Calculated properties

In (space group Im$\bar{3}$m) by DFT (r2SCAN) -> average DOS within approximately ±0.4 eV of the Fermi level 0.459 states/eV per atom